r2SCAN+rVV10 gives a surface W atom (bonded to 10 W, and to 2 C and Pt of the adsorbate; 0.1 Å above the adsorbate-free surface's top heavy atom) beside reacted Pt(MeCp)Me3 (split into C8H13Pt (on W) and CH3 (on W)) on bare W(110) surface (surface coverage 0.88 nm⁻²) (remark: other products may be lower) a shortest bond length W-W of 2.72 Å, a longest bond length W-W of 3.23 Å, a shortest bond length W-C (to the adsorbate) of 2.22 Å, a longest bond length W-C (to the adsorbate) of 2.36 Å and a bond length W-Pt (to the adsorbate) of 2.83 Å.